Simulation summary

At the DFT (PBEsol) level, NaLaTiTaO6 (F-43m) shows an enthalpy of formation of -3.03 eV per atom.

According to DFT (PBEsol), cinnabar-phase HgSe (P3121, trigonal) has an enthalpy of formation of -0.11 eV per atom. Measurements on HgSe (α, F-43m) find a formation enthalpy of -57.011 kJ/mol (298 K).

At the PET-OMAD-S+D3(BJ) (machine-learned potential) level, Ga2Al4AsPSb4 (P3m1, trigonal) shows an enthalpy of formation of -0.13 eV per atom.

According to MACE-MPA-0 (machine-learned potential), ordered Sc0.75In0.25N (Pmmm, orthorhombic) has an enthalpy of formation of -1.39 eV per atom.